{"formula": "CuZn₂AlS₄", "sg": "I4̄2m, No. 121", "xc": "r²SCAN+D3(BJ)", "formation energy [eV per atom]": -1.0}